Relaxed structures from a DFT study of interstitial W in MgZnO2 (Pmc21)

They can include metastable forms and reference structures, such as a clean host or a free molecule. Learned potentials proposed many of the starting structures, and made any amorphous part.

A periodic cell (Mg16O32WZn16, charge +3, net moment 1 μB), relaxed in HSE06 with forces of up to 0.19 eV/Å left:
65
Lattice="-6.5291 5.614 5.1527 -6.5291 5.614 -5.1527 -6.5291 -5.614 5.1527" pbc="T T T"
Mg -6.496 4.667 -2.738
O -8.18 3.659 -2.459
O -9.86 6.504 -2.118
O -4.975 3.765 -1.966
Zn -8.181 3.329 -0.556
Mg -10.008 6.663 -0.201
Mg -9.845 0.85 -0.027
Mg -6.514 0.85 -0.026
Zn -11.446 3.759 0.013
Zn -4.909 3.757 0.008
Mg -13.064 1.109 0.12
Mg -3.295 1.107 0.117
Zn -11.334 9.288 0.087
O -13.065 10.328 0.346
O -8.18 1.706 0.452
O -8.18 7.02 0.522
O -11.362 1.907 0.575
O -4.996 1.907 0.575
O -13.071 4.68 0.573
O -11.518 7.472 0.63
O -10.004 4.943 0.916
O -6.35 4.945 0.902
W -8.173 5.085 1.19
Mg -3.336 -0.946 2.415
Zn -8.18 1.824 2.441
Zn -11.359 1.888 2.525
Zn -4.999 1.888 2.527
Mg -13.083 4.598 2.537
Zn -14.709 7.222 2.464
Mg -9.819 -0.963 2.649
Mg -6.54 -0.964 2.65
Zn -14.711 1.857 2.609
Zn -11.461 7.463 2.61
O -8.18 3.855 2.767
O -13.03 0.89 3.03
O -9.78 0.934 3.149
O -6.58 0.934 3.148
O -8.18 -1.867 3.163
O -4.854 -1.848 3.19
O -14.711 3.713 3.224
O -16.352 6.459 3.164
O -13.066 6.458 3.165
O -11.55 3.67 3.268
O -4.813 3.672 3.268
Mg -9.957 4.696 3.309
Mg -6.408 4.695 3.325
O -9.823 6.631 3.311
Mg -12.88 1.058 4.946
Zn -8.179 -1.84 5.148
Mg -9.803 0.922 5.109
Mg -6.558 0.921 5.108
Zn -14.709 3.85 5.143
Zn -11.552 3.677 5.239
O -9.825 4.715 5.498
Zn -8.182 3.664 5.555
O -9.816 -0.934 5.725
O -8.18 1.789 5.66
O -8.181 -3.684 5.804
O -11.37 1.861 5.783
O -16.318 4.632 5.84
O -13.1 4.632 5.84
Mg -9.809 -1.015 7.689
Zn -11.428 1.85 7.764
Zn -14.708 1.889 7.887
O -13.065 1.016 8.465

A periodic cell (Mg16O32WZn16, charge +2, net moment 2 μB), relaxed in HSE06 with forces of up to 0.14 eV/Å left:
65
Lattice="-6.5291 5.614 5.1527 -6.5291 5.614 -5.1527 -6.5291 -5.614 5.1527" pbc="T T T"
Mg -6.531 4.545 -2.658
O -9.768 6.411 -2.122
O -8.157 3.712 -1.988
O -4.861 3.735 -1.985
Mg -9.897 6.558 -0.204
Mg -3.265 0.891 -0.048
Mg -9.769 0.956 -0.012
Mg -6.547 0.956 -0.012
Zn -8.157 3.724 -0.045
Zn -11.46 3.753 -0.019
Zn -4.857 3.753 -0.018
Mg -13.051 6.609 0.009
Zn -11.336 9.321 0.069
O -11.426 1.872 0.51
O -4.889 1.872 0.509
O -13.027 10.245 0.538
O -8.158 1.894 0.607
O -11.399 7.451 0.609
O -12.993 4.747 0.665
O -9.687 4.802 0.746
O -6.628 4.801 0.746
W -8.16 5.992 2.019
Mg -3.256 -1.069 2.496
Zn -14.687 1.821 2.499
Zn -11.526 1.807 2.471
Zn -4.791 1.808 2.471
Mg -9.854 -0.777 2.597
Mg -6.462 -0.777 2.596
Zn -8.157 1.876 2.568
Mg -16.272 4.67 2.624
Mg -13.102 4.67 2.624
Zn -11.41 7.426 2.57
Zn -14.687 7.452 2.557
Mg -10.061 4.31 2.674
Mg -6.255 4.314 2.676
Zn -8.16 -3.042 2.945
O -13.077 0.796 3.031
O -8.158 3.947 3.088
O -9.915 6.206 3.133
O -4.926 -1.879 3.168
O -9.839 1.091 3.176
O -6.477 1.09 3.177
O -14.687 3.68 3.158
O -16.308 6.535 3.186
O -13.067 6.536 3.187
O -11.658 3.577 3.254
O -4.659 3.578 3.254
O -8.158 -1.294 3.401
Mg -12.949 0.943 4.949
Mg -6.522 -4.721 5.106
Zn -8.159 3.747 5.131
Mg -9.794 0.995 5.162
Zn -14.687 3.679 5.153
Zn -11.508 3.707 5.222
Zn -8.158 -1.748 5.354
O -14.687 1.649 5.522
O -8.159 -3.724 5.615
O -8.158 1.884 5.719
O -9.818 4.63 5.693
O -9.852 -0.868 5.817
O -11.446 1.837 5.761
O -16.266 4.7 5.796
O -13.108 4.7 5.796
Zn -11.435 1.813 7.722
O -12.932 0.596 8.286

A periodic cell (Mg16O32WZn16, charge +1, net moment 1 μB), relaxed in HSE06 with forces of up to 0.12 eV/Å left:
65
Lattice="-6.5291 5.614 5.1527 -6.5291 5.614 -5.1527 -6.5291 -5.614 5.1527" pbc="T T T"
Mg -6.384 4.704 -2.747
O -8.046 3.759 -2.406
O -4.905 3.724 -2.008
O -9.791 6.468 -1.991
Zn -11.713 3.985 -0.512
Zn -7.879 3.984 -0.496
Mg -9.788 0.654 -0.117
Zn -11.411 9.264 -0.062
Mg -12.969 1.005 -0.019
Mg -6.612 1.009 -0.024
Zn -4.869 3.704 -0.041
Mg -9.792 6.526 0.023
Mg -3.261 1.109 0.187
O -12.941 10.36 0.487
O -11.194 1.795 0.644
O -8.388 1.806 0.636
O -4.99 1.865 0.645
O -13.133 4.694 0.562
O -6.447 4.693 0.564
O -11.438 7.42 0.577
W -9.808 3.366 0.871
O -9.823 5.062 1.383
Mg -3.26 -0.986 2.44
Mg -6.672 -0.903 2.399
Zn -14.688 7.408 2.508
Mg -9.79 -1.027 2.577
Zn -14.66 1.837 2.615
Zn -4.922 1.839 2.614
Mg -13.029 4.634 2.559
Mg -6.549 4.636 2.56
Zn -11.406 7.448 2.574
O -5.008 -1.851 2.734
Zn -11.4 1.834 2.729
Zn -8.182 1.843 2.718
O -8.144 -1.889 3.145
O -14.685 3.721 3.125
O -4.896 3.723 3.126
O -16.319 6.459 3.101
O -9.787 0.832 3.21
O -13.038 0.878 3.177
O -6.546 0.883 3.176
O -13.07 6.528 3.165
O -11.46 3.709 3.281
O -8.125 3.718 3.273
Mg -9.794 4.786 3.388
O -9.789 6.741 3.417
Zn -8.184 -1.909 5.112
Mg -13.032 0.942 5.148
Mg -6.55 0.945 5.147
Zn -14.699 3.646 5.09
Mg -9.79 0.887 5.161
Zn -11.54 3.721 5.284
Zn -8.043 3.721 5.276
O -13.172 4.75 5.634
O -9.79 4.738 5.559
O -9.79 -0.985 5.716
O -14.674 1.802 5.733
O -11.405 1.821 5.696
O -8.177 1.825 5.696
O -8.061 -3.749 5.798
O -16.318 4.518 5.765
Mg -9.79 -1.038 7.654
Zn -14.7 1.836 7.731
Zn -11.42 1.794 7.66
O -13.037 0.916 8.322

A periodic cell (Mg16O32WZn16, net moment 2 μB), relaxed in HSE06 with forces of up to 0.24 eV/Å left:
65
Lattice="-6.5291 5.614 5.1527 -6.5291 5.614 -5.1527 -6.5291 -5.614 5.1527" pbc="T T T"
Mg -6.376 4.704 -2.757
O -8.027 3.755 -2.438
O -4.898 3.719 -2.027
O -9.792 6.479 -2.024
Zn -11.699 4.015 -0.527
Zn -7.903 4.018 -0.496
Mg -9.786 0.727 -0.097
Zn -4.865 3.69 -0.056
Zn -11.402 9.282 -0.069
Mg -12.972 1.002 -0.024
Mg -6.606 1.006 -0.035
Mg -9.793 6.465 0.019
Mg -3.259 1.1 0.24
O -12.952 10.354 0.476
O -13.165 4.703 0.553
O -6.414 4.698 0.558
O -11.432 7.44 0.557
O -11.258 1.753 0.681
O -8.32 1.771 0.661
O -4.992 1.859 0.654
W -9.814 3.419 0.859
O -9.86 5.164 1.46
Mg -6.682 -0.894 2.385
Mg -3.258 -1.007 2.48
Mg -13.006 4.618 2.542
Mg -6.567 4.623 2.546
Zn -14.682 7.408 2.524
Mg -9.789 -1.027 2.559
Zn -14.645 1.837 2.625
Zn -4.935 1.841 2.623
Zn -11.379 7.43 2.555
O -5.029 -1.85 2.688
Zn -11.392 1.82 2.7
Zn -8.192 1.837 2.681
O -8.147 -1.89 3.127
O -14.677 3.726 3.118
O -4.901 3.73 3.119
O -16.316 6.452 3.105
O -9.785 0.81 3.222
O -13.04 0.863 3.195
O -6.546 0.876 3.19
O -13.051 6.514 3.151
O -11.452 3.686 3.293
O -8.136 3.705 3.277
Mg -9.798 4.806 3.375
O -9.784 6.782 3.481
Zn -8.187 -1.923 5.098
Zn -14.707 3.658 5.082
Mg -13.033 0.943 5.158
Mg -9.788 0.877 5.162
Mg -6.549 0.95 5.155
Zn -11.526 3.706 5.301
Zn -8.058 3.709 5.286
O -13.165 4.745 5.62
O -9.789 4.736 5.577
O -9.79 -0.997 5.718
O -14.68 1.814 5.719
O -11.4 1.802 5.709
O -8.181 1.811 5.707
O -16.316 4.557 5.746
O -8.056 -3.752 5.809
Mg -9.788 -1.039 7.658
Zn -14.719 1.822 7.717
Zn -11.42 1.796 7.677
O -13.048 0.904 8.312

A periodic cell (Mg16O32WZn16, charge +2), relaxed in HSE06 with forces of up to 0.11 eV/Å left:
65
Lattice="-6.5291 5.614 5.1527 -6.5291 5.614 -5.1527 -6.5291 -5.614 5.1527" pbc="T T T"
Mg -6.402 4.695 -2.758
O -8.085 3.751 -2.44
O -4.931 3.729 -1.99
O -9.804 6.434 -1.946
Zn -11.665 3.951 -0.57
Zn -7.945 3.956 -0.565
Mg -9.804 0.637 -0.147
Zn -11.418 9.257 -0.066
Mg -6.588 1.004 -0.033
Zn -4.911 3.716 -0.025
Mg -13.059 6.525 0.008
Mg -3.274 1.126 0.139
Mg -9.804 6.533 0.063
O -12.945 10.366 0.478
O -11.22 1.877 0.645
O -8.389 1.877 0.647
O -4.99 1.869 0.649
O -13.036 4.642 0.556
O -6.569 4.645 0.557
O -11.445 7.42 0.591
W -9.805 3.234 0.913
O -9.823 4.954 1.351
Mg -3.273 -0.964 2.371
Mg -6.677 -0.916 2.395
Zn -14.703 7.391 2.473
Mg -9.803 -1.042 2.593
Zn -14.695 1.826 2.621
Zn -4.913 1.827 2.62
Mg -13.043 4.624 2.569
Mg -6.562 4.627 2.569
Zn -11.432 7.461 2.581
O -4.992 -1.861 2.708
Zn -11.445 1.816 2.83
Zn -8.164 1.819 2.83
O -14.699 3.714 3.123
O -4.907 3.715 3.122
O -16.331 6.455 3.089
O -8.146 -1.885 3.163
O -9.804 0.834 3.195
O -13.076 0.856 3.186
O -6.532 0.859 3.187
O -13.094 6.526 3.159
O -11.469 3.703 3.271
O -8.141 3.708 3.263
Mg -9.806 4.78 3.382
O -9.802 6.726 3.368
Mg -6.49 -4.611 5.122
Zn -8.167 -1.899 5.128
Zn -14.718 3.642 5.088
Mg -13.076 0.912 5.159
Mg -9.803 0.872 5.157
Zn -11.561 3.717 5.273
Zn -8.046 3.718 5.267
O -9.802 4.743 5.521
O -13.192 4.753 5.631
O -9.803 -0.994 5.708
O -14.692 1.804 5.745
O -11.433 1.803 5.662
O -8.174 1.805 5.66
O -8.087 -3.745 5.803
O -16.333 4.534 5.775
Mg -9.802 -1.051 7.645
Zn -11.43 1.776 7.626
Zn -14.702 1.848 7.735
O -13.039 0.914 8.314

A periodic cell (Mg16O32WZn16), relaxed in HSE06 with forces of up to 0.45 eV/Å left:
65
Lattice="-6.5291 5.614 5.1527 -6.5291 5.614 -5.1527 -6.5291 -5.614 5.1527" pbc="T T T"
Mg -6.368 4.714 -2.736
O -8.01 3.769 -2.38
O -4.888 3.704 -2.024
O -9.79 6.491 -2.013
Zn -11.826 4.009 -0.458
Zn -7.817 4.026 -0.408
Mg -9.772 0.62 -0.116
Zn -4.843 3.683 -0.059
Zn -11.416 9.255 -0.061
Mg -12.945 0.995 -0.011
Mg -6.618 1.002 -0.029
Mg -9.79 6.5 -0.003
Mg -3.255 1.066 0.198
O -12.935 10.351 0.496
O -11.181 1.694 0.642
O -8.375 1.738 0.609
O -4.982 1.85 0.633
O -6.331 4.746 0.58
O -13.264 4.767 0.574
O -11.441 7.409 0.561
W -9.824 3.415 0.733
O -9.893 5.066 1.367
Mg -6.695 -0.878 2.399
Mg -3.258 -1.014 2.537
Mg -13.04 4.642 2.549
Zn -14.682 7.435 2.538
Mg -9.787 -1.022 2.566
Zn -14.639 1.828 2.607
Zn -4.935 1.834 2.605
Zn -8.242 1.895 2.64
Mg -6.535 4.647 2.556
Zn -11.393 7.424 2.561
O -5.047 -1.833 2.731
Zn -11.337 1.874 2.666
O -8.153 -1.906 3.131
O -14.689 3.712 3.125
O -4.89 3.718 3.129
O -16.313 6.45 3.097
O -9.778 0.812 3.236
O -13 0.903 3.164
O -6.583 0.919 3.154
O -13.06 6.529 3.164
O -11.498 3.718 3.317
O -8.1 3.74 3.294
Mg -9.803 4.74 3.337
O -9.782 6.709 3.422
Zn -8.214 -1.93 5.098
Mg -12.995 0.969 5.132
Mg -6.586 0.987 5.125
Zn -14.688 3.626 5.087
Mg -9.785 0.888 5.178
Zn -11.53 3.735 5.319
Zn -8.057 3.741 5.299
O -13.184 4.746 5.636
O -9.79 4.725 5.607
O -9.793 -0.993 5.719
O -14.666 1.78 5.727
O -11.385 1.838 5.724
O -8.194 1.852 5.723
O -8.057 -3.762 5.788
O -16.311 4.477 5.76
Mg -9.789 -1.041 7.65
Zn -14.698 1.813 7.728
Zn -11.414 1.821 7.692
O -13.032 0.919 8.332

A periodic cell (Mg16O32WZn16, charge +6), relaxed in HSE06 with forces of up to 0.15 eV/Å left:
65
Lattice="-6.5291 5.614 5.1527 -6.5291 5.614 -5.1527 -6.5291 -5.614 5.1527" pbc="T T T"
Zn -8.181 6.901 -3.034
Mg -9.819 4.607 -2.522
Mg -6.501 4.639 -2.525
O -4.906 3.705 -1.9
O -9.697 6.546 -1.878
O -8.14 3.669 -1.752
Mg -6.532 2.367 -0.266
Mg -9.828 2.337 -0.217
Mg -3.362 0.906 -0.135
Zn -11.829 3.812 0.05
Zn -8.166 4.633 -0.015
Zn -11.522 9.364 -0.022
Zn -4.496 3.801 0.058
Mg -10.065 6.393 0.104
O -8.17 1.551 0.61
O -11.539 1.979 0.612
O -4.825 1.964 0.572
O -9.944 4.419 0.567
O -6.386 4.411 0.567
O -8.164 6.85 0.58
O -11.502 7.524 0.65
O -13.221 4.858 0.7
O -13.043 10.359 0.678
Zn -4.883 1.827 2.53
Zn -14.726 7.494 2.474
Zn -11.236 7.557 2.54
Mg -9.773 -0.963 2.608
Mg -6.536 -1.002 2.642
Zn -11.459 1.847 2.559
Mg -9.824 4.509 2.579
Mg -6.506 4.5 2.582
Mg -12.988 4.746 2.604
Zn -8.159 1.786 2.713
O -8.171 -1.956 3.144
O -9.828 6.41 3.058
O -9.841 0.895 3.18
O -6.489 0.875 3.18
O -11.493 3.719 3.237
O -8.166 3.674 3.152
O -4.841 3.695 3.214
O -4.877 -1.946 3.261
O -13.185 0.974 3.311
O -14.694 4.119 3.485
O -16.123 6.504 3.535
O -13.397 6.441 3.591
Zn -14.634 2.439 4.321
W -14.665 5.482 4.935
Mg -6.445 -4.699 5.013
Zn -8.166 -1.87 5.129
Mg -9.719 1.037 5.125
Mg -6.593 1.052 5.124
Zn -11.294 3.713 5.148
Zn -8.153 3.852 5.138
Mg -12.779 0.768 5.32
O -8.169 -3.809 5.513
O -16.098 4.732 5.718
O -11.329 1.893 5.828
O -8.158 1.99 5.755
O -13.309 4.7 5.77
O -9.796 4.737 5.835
O -9.637 -0.766 5.862
Zn -14.671 1.765 7.742
Mg -9.875 -0.871 7.771
Zn -11.459 1.84 7.759
O -13.002 0.791 8.2

A periodic cell (Mg16O32WZn16, charge +6), relaxed in DD-RSH-CAM with forces of up to 0.32 eV/Å left:
65
Lattice="-6.5291 5.614 5.1527 -6.5291 5.614 -5.1527 -6.5291 -5.614 5.1527" pbc="T T T"
Mg -6.429 4.564 -2.641
O -9.82 6.529 -2.366
O -8.158 3.709 -2.313
O -4.845 3.699 -2.023
Zn -8.159 3.469 -0.394
Mg -9.967 6.651 -0.415
Zn -11.534 3.697 -0.072
Zn -4.784 3.698 -0.071
Mg -9.804 0.91 -0.025
Mg -6.512 0.911 -0.025
Zn -11.233 9.281 0.131
O -9.501 4.865 0.423
O -6.814 4.866 0.421
O -13.042 10.298 0.42
O -8.158 1.829 0.489
O -11.408 7.421 0.534
O -11.344 1.915 0.578
O -4.972 1.916 0.578
O -12.983 4.721 0.645
Mg -12.999 1.01 0.717
Mg -3.317 1.011 0.716
W -8.158 5.598 1.491
Zn -8.158 1.843 2.447
Mg -3.359 -1.049 2.513
Zn -11.205 2.009 2.527
Zn -5.111 2.009 2.528
Zn -11.402 7.424 2.487
Mg -9.749 -0.907 2.623
Mg -6.568 -0.906 2.623
Zn -14.687 1.994 2.581
Mg -13.008 4.666 2.597
Zn -14.687 7.234 2.569
O -8.158 4.08 2.703
O -9.502 6.371 2.703
O -13.024 0.914 2.786
O -4.943 -1.915 3.129
O -9.737 0.979 3.181
O -6.579 0.979 3.181
O -14.687 3.778 3.195
O -16.393 6.52 3.181
O -12.981 6.52 3.181
O -8.158 -1.756 3.311
O -11.481 3.731 3.308
O -4.835 3.731 3.309
Zn -8.159 -3.604 3.513
Mg -9.862 4.636 3.562
Mg -6.455 4.635 3.562
Mg -12.877 1.038 4.736
Mg -9.782 0.947 5.135
Mg -6.534 0.947 5.135
Zn -14.687 3.854 5.162
Zn -8.159 -1.633 5.289
Zn -11.612 3.668 5.284
O -8.158 -3.706 5.569
O -14.686 1.524 5.551
O -9.803 4.684 5.573
O -11.436 1.808 5.687
O -9.863 -0.892 5.798
O -8.158 1.773 5.76
Zn -8.158 3.636 5.771
O -16.269 4.701 5.831
O -13.105 4.701 5.831
Zn -11.443 1.81 7.64
Mg -9.837 -0.948 7.75
O -13.343 0.757 7.856

A periodic cell (Mg16O32WZn16, charge +5, net moment 1 μB), relaxed in DD-RSH-CAM with forces of up to 0.38 eV/Å left:
65
Lattice="-6.5291 5.614 5.1527 -6.5291 5.614 -5.1527 -6.5291 -5.614 5.1527" pbc="T T T"
Mg -6.435 4.568 -2.625
O -9.829 6.53 -2.373
O -8.163 3.699 -2.321
O -4.843 3.705 -2.028
Zn -8.082 3.498 -0.378
Mg -9.928 6.681 -0.409
Zn -11.509 3.708 -0.066
Mg -9.784 0.903 -0.022
Mg -6.523 0.9 -0.023
Zn -4.891 3.759 -0.04
Zn -11.234 9.282 0.148
O -6.744 4.834 0.309
O -9.514 4.867 0.413
O -13.039 10.299 0.419
O -8.155 1.838 0.484
O -11.401 7.419 0.535
O -11.334 1.912 0.569
O -4.985 1.926 0.571
O -12.985 4.717 0.646
Mg -12.998 1.014 0.714
Mg -3.324 1.022 0.688
W -8.168 5.603 1.495
Mg -3.352 -1.047 2.508
Zn -8.153 1.916 2.461
Zn -11.207 2.001 2.527
Zn -5.106 2.003 2.521
Zn -11.362 7.413 2.512
Mg -9.746 -0.904 2.629
Mg -6.574 -0.898 2.622
Zn -14.683 1.982 2.598
Mg -13.013 4.666 2.603
Zn -14.689 7.248 2.573
O -13.009 0.922 2.766
O -8.163 4.014 2.781
O -9.558 6.394 2.795
O -4.944 -1.909 3.124
O -9.729 0.984 3.179
O -6.578 0.984 3.185
O -14.689 3.778 3.182
O -16.396 6.515 3.179
O -12.986 6.521 3.179
O -8.153 -1.754 3.313
O -11.482 3.727 3.304
O -4.832 3.723 3.317
Zn -8.198 -3.603 3.504
Mg -9.854 4.631 3.562
Mg -6.468 4.61 3.554
Mg -12.9 1.021 4.741
Mg -9.786 0.942 5.135
Mg -6.527 0.948 5.141
Zn -14.686 3.743 5.189
Zn -8.167 -1.647 5.293
Zn -11.617 3.664 5.28
O -14.668 1.604 5.444
O -8.155 -3.706 5.568
O -9.813 4.682 5.584
O -11.438 1.808 5.682
O -9.87 -0.898 5.798
O -8.159 1.769 5.757
Zn -8.16 3.638 5.752
O -16.257 4.69 5.831
O -13.115 4.689 5.829
Zn -11.45 1.811 7.637
Mg -9.836 -0.955 7.752
O -13.348 0.751 7.856

A periodic cell (Mg16O32WZn16, charge +4), relaxed in DD-RSH-CAM with forces of up to 0.18 eV/Å left:
65
Lattice="-6.5291 5.614 5.1527 -6.5291 5.614 -5.1527 -6.5291 -5.614 5.1527" pbc="T T T"
Mg -6.473 4.7 -2.743
O -8.18 3.691 -2.503
O -9.843 6.515 -2.08
O -4.964 3.775 -1.995
Zn -8.182 3.227 -0.678
Mg -10.03 6.59 -0.175
Mg -9.878 0.892 -0.009
Mg -6.48 0.892 -0.008
Zn -11.515 3.728 -0.023
Zn -4.842 3.726 -0.026
Mg -13.073 1.098 0.124
Mg -3.287 1.096 0.122
Zn -11.316 9.278 0.094
O -13.056 10.327 0.353
O -8.179 1.73 0.469
O -11.398 1.905 0.59
O -4.959 1.904 0.591
O -13.072 4.71 0.584
O -8.179 6.711 0.594
O -11.496 7.455 0.626
O -9.972 4.809 0.807
O -6.389 4.806 0.791
W -8.178 4.937 1.162
Mg -3.358 -0.913 2.409
Zn -14.708 7.186 2.405
Zn -8.179 1.748 2.455
Zn -11.389 1.91 2.542
Zn -4.971 1.911 2.542
Mg -13.063 4.631 2.537
Mg -9.812 -0.95 2.638
Mg -6.546 -0.951 2.638
Zn -14.71 1.884 2.599
Zn -11.464 7.471 2.607
O -8.178 3.962 2.757
O -13.046 0.901 3.069
O -9.796 0.947 3.146
O -6.563 0.946 3.146
O -8.179 -1.848 3.174
O -4.865 -1.839 3.16
O -14.71 3.754 3.195
O -16.337 6.49 3.187
O -13.08 6.489 3.188
O -11.546 3.699 3.278
O -4.816 3.7 3.279
O -9.832 6.621 3.317
Mg -9.973 4.717 3.383
Mg -6.39 4.717 3.395
Mg -12.858 0.978 4.974
Mg -9.807 0.934 5.096
Mg -6.553 0.934 5.096
Zn -14.708 4.098 5.062
Zn -8.18 -1.81 5.171
Zn -11.57 3.665 5.245
O -9.834 4.713 5.505
O -8.18 1.792 5.633
Zn -8.181 3.677 5.634
O -9.817 -0.904 5.736
O -8.18 -3.678 5.787
O -11.393 1.841 5.779
O -16.331 4.682 5.837
O -13.086 4.682 5.837
Mg -9.828 -0.983 7.69
Zn -11.425 1.857 7.76
Zn -14.708 1.889 8.02
O -13.056 1.006 8.471

A periodic cell (Mg16O32WZn16, charge +3, net moment 1 μB), relaxed in DD-RSH-CAM with forces of up to 0.12 eV/Å left:
65
Lattice="-6.5291 5.614 5.1527 -6.5291 5.614 -5.1527 -6.5291 -5.614 5.1527" pbc="T T T"
Mg -6.491 4.682 -2.727
O -8.181 3.667 -2.467
O -9.86 6.509 -2.1
O -4.97 3.773 -1.974
Zn -8.182 3.294 -0.572
Mg -10.008 6.65 -0.187
Mg -9.854 0.85 -0.023
Mg -6.505 0.85 -0.022
Zn -11.467 3.756 0.013
Zn -4.888 3.753 0.008
Mg -13.066 1.097 0.114
Mg -3.294 1.095 0.112
Zn -11.344 9.288 0.083
O -8.18 1.685 0.448
O -13.064 10.327 0.356
O -8.179 6.976 0.516
O -11.373 1.901 0.577
O -4.986 1.901 0.578
O -13.075 4.688 0.585
O -11.515 7.467 0.62
O -9.997 4.936 0.897
O -6.357 4.938 0.88
W -8.172 5.058 1.172
Mg -3.341 -0.931 2.426
Zn -8.18 1.818 2.442
Zn -11.368 1.893 2.532
Zn -4.991 1.894 2.533
Mg -13.077 4.613 2.544
Zn -14.709 7.217 2.451
Mg -9.813 -0.957 2.637
Mg -6.545 -0.957 2.637
Zn -14.711 1.865 2.606
Zn -11.46 7.464 2.606
O -8.18 3.859 2.755
O -13.03 0.896 3.047
O -9.785 0.931 3.148
O -6.575 0.932 3.148
O -8.179 -1.861 3.166
O -4.86 -1.841 3.182
O -14.71 3.729 3.211
O -16.35 6.468 3.173
O -13.068 6.467 3.174
O -11.543 3.687 3.266
O -4.821 3.688 3.267
Mg -9.952 4.7 3.306
Mg -6.414 4.698 3.325
O -9.826 6.623 3.318
Mg -12.879 1.045 4.959
Mg -9.801 0.92 5.103
Mg -6.559 0.92 5.102
Zn -14.709 3.885 5.127
Zn -8.179 -1.838 5.158
Zn -11.542 3.678 5.234
O -9.826 4.714 5.509
Zn -8.182 3.667 5.591
O -9.812 -0.925 5.738
O -8.18 1.782 5.658
O -8.18 -3.694 5.796
O -11.373 1.856 5.773
O -16.324 4.636 5.834
O -13.094 4.636 5.834
Mg -9.815 -1.001 7.697
Zn -11.429 1.851 7.76
Zn -14.709 1.886 7.911
O -13.062 1.008 8.472

A periodic cell (Mg16O32WZn16, charge +2, net moment 2 μB), relaxed in DD-RSH-CAM with forces of up to 0.14 eV/Å left:
65
Lattice="-6.5291 5.614 5.1527 -6.5291 5.614 -5.1527 -6.5291 -5.614 5.1527" pbc="T T T"
Mg -6.529 4.565 -2.651
O -9.775 6.424 -2.116
O -8.158 3.723 -1.992
O -4.863 3.738 -1.989
Mg -9.895 6.553 -0.203
Mg -9.769 0.945 -0.012
Mg -6.548 0.945 -0.013
Mg -3.271 0.884 -0.038
Zn -11.468 3.743 -0.022
Zn -8.158 3.723 -0.042
Zn -4.849 3.743 -0.022
Mg -13.053 6.598 0.003
Zn -11.34 9.319 0.067
O -11.423 1.864 0.513
O -4.894 1.864 0.513
O -13.027 10.245 0.549
O -8.158 1.889 0.599
O -11.402 7.444 0.597
O -12.993 4.744 0.669
O -9.682 4.811 0.754
O -6.634 4.811 0.754
W -8.159 5.968 1.985
Mg -3.258 -1.049 2.501
Zn -14.687 1.818 2.501
Zn -11.508 1.812 2.482
Zn -4.808 1.812 2.482
Mg -9.845 -0.785 2.594
Mg -6.472 -0.785 2.594
Zn -8.158 1.879 2.563
Mg -16.276 4.674 2.622
Mg -13.098 4.674 2.622
Zn -11.416 7.422 2.563
Zn -14.687 7.456 2.559
Mg -10.058 4.356 2.685
Mg -6.258 4.356 2.685
Zn -8.158 -3.076 2.975
O -13.07 0.81 3.036
O -14.687 3.691 3.145
O -8.158 3.955 3.087
O -9.897 6.231 3.143
O -4.924 -1.876 3.163
O -9.831 1.072 3.176
O -6.485 1.072 3.176
O -11.64 3.595 3.244
O -4.676 3.595 3.244
O -16.309 6.534 3.191
O -13.066 6.534 3.19
O -8.158 -1.322 3.401
Mg -12.95 0.939 4.949
Mg -6.517 -4.73 5.114
Zn -14.687 3.682 5.14
Zn -8.158 3.747 5.139
Mg -9.792 0.985 5.156
Zn -11.505 3.705 5.22
Zn -8.158 -1.738 5.359
O -14.687 1.637 5.502
O -8.158 -3.729 5.604
O -11.443 1.83 5.749
O -8.158 1.877 5.715
O -9.819 4.631 5.702
O -9.853 -0.869 5.821
O -16.266 4.692 5.795
O -13.108 4.692 5.795
Zn -11.429 1.808 7.716
O -12.948 0.617 8.295

A periodic cell (Mg16O32WZn16, charge +1, net moment 1 μB), relaxed in DD-RSH-CAM with forces of up to 0.20 eV/Å left:
65
Lattice="-6.5291 5.614 5.1527 -6.5291 5.614 -5.1527 -6.5291 -5.614 5.1527" pbc="T T T"
Mg -6.384 4.709 -2.747
O -8.046 3.764 -2.411
O -4.902 3.733 -2.009
O -9.791 6.469 -1.979
Zn -11.732 3.97 -0.519
Zn -7.86 3.961 -0.503
Mg -9.787 0.662 -0.112
Zn -11.411 9.27 -0.062
Mg -12.976 0.988 -0.017
Mg -6.604 0.99 -0.022
Zn -4.865 3.711 -0.033
Mg -9.792 6.534 0.034
Mg -3.261 1.096 0.165
O -12.941 10.357 0.498
O -11.193 1.793 0.646
O -8.386 1.801 0.639
O -4.982 1.859 0.635
O -13.133 4.695 0.563
O -6.45 4.692 0.565
O -11.441 7.421 0.574
W -9.806 3.366 0.852
O -9.818 5.049 1.368
Mg -3.26 -0.973 2.44
Mg -6.673 -0.9 2.4
Zn -14.688 7.407 2.5
Mg -9.79 -1.012 2.571
Zn -14.663 1.836 2.609
Zn -4.918 1.838 2.608
Mg -13.03 4.639 2.563
Mg -6.549 4.642 2.564
Zn -11.408 7.453 2.578
O -5.008 -1.845 2.73
Zn -11.404 1.836 2.736
Zn -8.178 1.843 2.724
O -8.148 -1.879 3.144
O -14.686 3.725 3.122
O -4.895 3.726 3.123
O -16.319 6.462 3.109
O -9.787 0.837 3.217
O -13.043 0.875 3.181
O -6.54 0.879 3.179
O -13.071 6.53 3.173
O -11.463 3.717 3.289
O -8.121 3.724 3.283
Mg -9.793 4.783 3.368
O -9.789 6.728 3.408
Zn -8.189 -1.903 5.12
Mg -13.036 0.934 5.147
Mg -6.549 0.939 5.146
Zn -14.7 3.652 5.09
Mg -9.79 0.881 5.159
Zn -11.534 3.72 5.287
Zn -8.048 3.721 5.28
O -13.171 4.745 5.646
O -9.79 4.737 5.56
O -9.791 -0.98 5.729
O -14.672 1.803 5.73
O -11.408 1.811 5.69
O -8.175 1.815 5.69
O -8.069 -3.754 5.789
O -16.319 4.528 5.76
Mg -9.79 -1.027 7.662
Zn -14.699 1.841 7.734
Zn -11.421 1.793 7.652
O -13.036 0.918 8.329
